Calculated properties

crystal	space group	case	theory	remark	result
Cp-covered Si-terminated TaSi2(10-12)	-	supercell area of 1.53 nm²	RPBE//rev-vdW-DF2	not checked against measurements	E_form per adsorbate (mean, 0.7 nm⁻², reference states CH4(g), H2(g)) 6.64 eV; E_form per adsorbate (mean, 1.3 nm⁻², reference states CH4(g), H2(g)) 6.75 eV; E_form per adsorbate (mean, 2.0 nm⁻², reference states CH4(g), H2(g)) 6.84 eV; E_form per adsorbate (mean, 2.6 nm⁻², reference states CH4(g), H2(g)) 6.91 eV; E_form per adsorbate (mean, 3.3 nm⁻², reference states CH4(g), H2(g)) 7.12 eV; E_form per adsorbate (mean, 3.9 nm⁻², reference states CH4(g), H2(g)) 7.19 eV
amorphous In-Ga-Zn oxide (In:Ga:Zn = 1:3:2)	-	O atom (neighbours Ga at 1.91 Å (which has 4 O), Ga at 1.95 Å (5 O), Zn at 2.20 Å (5 O), In at 2.33 Å (6 O)), defect-free, quenched sample 1, 1 eV broadening, energy scale calibrated to ZnO's measured peak	LAK with a full core hole on r²SCAN geometries	such values missed their lab check; a learned potential made the glass	E_onset (O K-edge, σ = 0.25 Mb) 532.34 eV; intensity-weighted mean energy of the O K-edge absorption (528–548 eV) 538.24 eV; energy of the 1st of 4 peaks in the oxygen K-edge X-ray absorption spectrum 534.5 eV; O K-edge absorption peak energy (2nd of 4 peaks) 536.8 eV; O K-edge photoabsorption peak location (no. 3 of 4) 540.0 eV; O K-edge XAS peak position (4th of 4 peaks) 546.0 eV
PtAl2	Fm-3m, no. 225	C trapped at a vacancy of Pt, C coordinated by 8 Al, vacancy formation energy included, C from CH4 releasing H2, removed Pt referenced to elemental Pt	r²SCAN+rVV10 on rescaled r²SCAN geometries	not checked against measurements	solution energy without ZPE correction 5.00 eV; dissolution energy with r2SCAN zero-point correction 4.37 eV
amorphous InGaZnO4	-	O atom (of a hydroxyl; neighbours In at 2.13 Å (which has 5 O), In at 2.19 Å (6 O); H at 0.979 Å; 0.98 Å from the defect) at interstitial H (charge +1; as a hydroxyl; nearest metals Zn at 2.3 Å, In at 2.5 Å, In at 2.6 Å, Ga at 2.8 Å and Zn at 3.0 Å)	LAK ΔSCF on r²SCAN geometries	a learned potential made the glass; without the cell's charged background, about 0.2 eV higher per unit of positive charge	oxygen 1s core-level binding energy minus its mean value in the film without defects 1.12 eV
Si	Fd-3m, no. 227	ordered alloy with As on 1 of 16 Si sites, charge-neutral Si15As cell with F-43m symmetry, under [111] uniaxial tensile stress, remaining stresses zero	r²SCAN	-	length of the most stretched Si–As bond at 12.5% tensile strain 2.780 Å; length of the most stretched Si–As bond at 15% tensile strain 2.910 Å; length of the most stretched Si–As bond at 17.5% tensile strain 3.047 Å; length of the most stretched Si–As bond at 20% tensile strain 3.201 Å; length of the most stretched Si–As bond at 22.5% tensile strain 3.437 Å
an isolated pair of neutral Co and As atoms	-	lowest electronic state found, positive if the As end is positive	scalar-relativistic r²SCAN	-	electric dipole moment μ(r = 0.25 Å) -0.68 D; electric dipole moment μ(r = 0.3 Å) 0.78 D; electric dipole moment μ(r = 0.35 Å) 0.48 D; electric dipole moment μ(r = 0.4 Å) 0.47 D; electric dipole moment μ(r = 0.45 Å) 2.98 D; electric dipole moment μ(r = 0.5 Å) 2.69 D
reaction Rh(cod)(Cp)* → Rh(cyclo[CH2CH2CHCHCH2CHCHCH])(Cp)* + H* on Rh(111) precovered with 10.2 H per nm²	-	1.57 nm² cell, cod: 1,5-cyclooctadiene	harmonic transition-state theory on optB88-vdW//rev-vdW-DF2	the same calculation in rev-vdW-DF2 missed its lab check on clean surfaces' barriers; any barrier to entering the layer is left out; may be too fast, as any rise to the separated fragments isn't counted	log₁₀ of the reaction probability per gas-surface collision at 300 °C, without blocking by the layer 0.0
the reaction HI* + Cl* → HCl* + I* on Ru(0001)	-	-	optB88-vdW//rev-vdW-DF2	the same calculation in rev-vdW-DF2 missed its lab check; a lower minimum lies just before the saddle	transition-state energy relative to the separately adsorbed reactants 0.08 eV
gas-phase reaction Hf(NMe2)3(iPr-amd) → Hf(NMe2)3 + iPr-amd	-	iPr-amd: N,N'-diisopropylacetamidinato	PBE0-D3(BJ)	not checked against measurements	reaction enthalpy for bond cleavage at 298 K 461.6 kJ/mol; ΔS_rxn at 298 K and 1 bar 226 J/(mol K)
gas-phase C2F3Cl fragmentation yielding CFCl and CF2	-	parent molecule: chlorotrifluoroethylene	CCSD(T)//ωB97X-D3(BJ)	not checked against measurements	bond dissociation energy at 0 K 3.44 eV
stack of α-In2Se3 (fourfold side down), α-In2Se3 (fourfold side up) and α-In2Se3 (fourfold side down) (bottom to top) in AbBcA BcAaB AbBcA stacking	-	stacking notation starts at the bottom, capitals mark anions	LDA	not checked against measurements	interlayer distance between the facing atomic planes of layers 1 and 2 from the bottom 2.677 Å; interlayer distance between the facing atomic planes of layers 2 and 3 from the bottom 2.961 Å
monoclinic ZrO2	P21/c	Li on Zr's site, net spin 1 μB at charge -2 and 0 μB at charge -3	r²SCAN	one charge is never the lowest (negative U); such values missed their lab check	ħω_eff, charge state q = -2, along the -2/-3 configuration coordinate 34 meV; lattice relaxation energy in charge state -3, starting from the relaxed structure of charge state -2 1.25 eV; dimensionless Huang–Rhys coupling constant S for the defect relaxing in charge state -3 from its charge -2 geometry 25; ħω_eff, charge state q = -3, along the -2/-3 configuration coordinate 44 meV; emission FWHM at 0 K for electron capture in charge state -2 0.61 eV
bilayer of WSSe (Se-W-S from the bottom) on WSe2 sliding from AbA BcB to AbA CaC stacking	-	bottom-up stacking notation, uppercase anions, strained into a commensurate 1×1 cell	rev-vdW-DF2	not checked against measurements	in-plane lattice parameter a 3.265 Å; change in the electrostatic potential jump, upper minus lower vacuum 92.4 mV; switchable vertical polarization in 2D (half the absolute difference in areal dipole density between the two states) 0.409 pC/m
gas-phase reaction AuF → Au + F	-	-	a collision-limit estimate on ωB97M(2)//PBE0-D3(BJ)	not checked against measurements	upper limit of log10 k∞ (k∞ in s⁻¹) at 200 °C -17.4; upper limit of log10 k∞ (k∞ in s⁻¹) at 300 °C -11.8; upper limit of log10 k∞ (k∞ in s⁻¹) at 400 °C -7.8
4H-SiC	P6_3mc, no. 186	carbon–carbon complex (C_{Si}–C_{i}), 4H polytype, charge +2, Cs symmetry, local vibrational mode: the 2nd highest of 5	r²SCAN	-	harmonic frequency 1160 1/cm; wavenumber ν̃ in the harmonic approximation with both defect C atoms labelled with C-13 instead of C-12 1135 1/cm
GaAs	-	arsenic-site germanium (Ge_{As}), q = -1, without phonon-carrier scattering	HSE06 (partly with r²SCAN force constants) + T-matrix and Boltzmann transport	the same calculation in r2SCAN missed its lab check on dopants that give free carriers; the defect's scattering is probably a little low; the change in the bonds probably reaches beyond the atoms calculated	defect density threshold for 10% suppression of κph at T = 300 K 1.6e+20 cm^-3
gas-phase dissociative electron attachment e⁻ + HfCp(OH) → Hf(OH) + Cp⁻	-	-	ωB97M-V//ωB97X-D3(BJ)	not checked against measurements; spin-contaminated	thermochemical threshold at 0 K 2.53 eV
α-cristobalite SiO2(101) with 4.9 single silanols per nm²	-	band of the symmetric Si-N stretch of N bonded to two C and Si (one mode per cell) at the reacting site after the step O-H* + SiMe2(NMe2)2 → O-SiMe(NMe2)2* + CH4, 1.6 nm² cell	GGA-PBEsol	such values missed their lab check in r2SCAN+rVV10; the product may have lower forms; less sure, as it couples to atoms that were held	harmonic vibrational frequency 555 1/cm
one added water molecule (whole or as two hydroxyls) in amorphous Ga-Zn oxide (Ga:Zn = 1:5)	-	at a site beside a void where it rests at charge 0 as two hydroxyls, with O bonded to Zn at 2.02 Å, Zn at 2.03 Å, Zn at 2.22 Å, and O bonded to Zn at 1.99 Å, Zn at 2.03 Å, Zn at 2.08 Å, Fermi level at the conduction band minimum, against water vapour	r²SCAN	a learned potential made the glass; not checked against measurements, and a related check on crystals missed; without dispersion; one site in one model; includes a lasting rearrangement of the glass	defect formation energy E^f[X^q] for q = 0 -1.60 eV
amorphous TiO2	-	one He atom, at one cell's bottleneck, centred 1.77 Å from the nearest atom of the undisturbed glass, closest contact He to O 2.03 Å	transition-state theory on r²SCAN+rVV10	not checked against measurements; a learned potential made the glass; what the saddle joins is unconfirmed; the barrier is only a lower bound for its path; uncertain by an order of magnitude or more; a real film may be far more permeable	log10(P in mol/m/s/Pa) for the given cell, dilute-gas regime, 25 °C -35.6; log10(P in mol/m/s/Pa) for the given cell, dilute-gas regime, 200 °C -27.4; log10(P in mol/m/s/Pa) for the given cell, dilute-gas regime, 400 °C -23.3
BN	F-43m	Co on B's site, in its lowest form at each charge	HSE	the spin is unsure; not checked against measurements	defect relaxation volume for q = 0 8.4 Å^3; minimum dE_f/dε over defect orientations for biaxial tensile strain in the (001) plane, charge state 0 -424 meV/%; max. slope of formation energy vs. (001) biaxial tensile strain across orientational variants of the defect, charge 0 -286 meV/%; strain derivative of the defect formation energy for uniaxial stress along [110] (tensile strain positive), charge state 0, minimum over defect orientations -214 meV/%; rate of change of the formation energy with uniaxial-stress tensile strain along [110], q = 0, highest value over orientations -144 meV/%
amorphous 10:1:1 indium-gallium-zinc oxide	-	O atom (bonded to 4 In; to 3 In without the defect; 2.72 Å from the defect) at an O vacancy holding two H (charge +2; as one H on metal and a hydroxyl; the missing O was bonded to 3 In and 1 Zn; nearest metals In at 1.9 Å, In at 2.3 Å, Zn at 2.6 Å, In at 2.8 Å and In at 3.4 Å)	r²SCAN	not checked against measurements; a learned potential made the glass; without the cell's charged background, about 0.2 eV higher per unit of positive charge; with the core hole its sign may differ	initial-state O 1s core-level shift (CLS) from the mean O binding energy in the defect-free film 0.48 eV; O 1s binding energy shift in the initial-state approximation, relative to the same atom without the defect 0.48 eV
gas-phase dissociation NbCl4(SMe) → NbCl4 + SMe	-	-	r²SCAN-D4//ωB97X-D3(BJ)	not checked against measurements	bond dissociation energy at 0 K 2.21 eV
adsorbate-free Si(001)-(2×1) strained biaxially by −3.0% in the surface plane	-	reaction P (adatom) + Si (top layer) → P (top layer) + Si (adatom) (an adatom's exchange into the top layer), 2.22 nm² supercell	HSE06-D3(BJ)//r²SCAN+rVV10	not checked against measurements	activation energy 1.07 eV; reverse activation barrier Ea(rev) 0.64 eV